[r2SCAN+rVV10] Br₂ over Ir(111) partly covered by a (2×2) O adlayer of one-quarter monolayer in fcc threefold hollows, coverage 0.98 per nm², intact (remark: at best metastable, as a reacted form is lower in r2SCAN+rVV10): shortest bond from adsorbate Br to surface Ir = 2.45 Å, largest change in Br-Br bond length on adsorption = 0.206 Å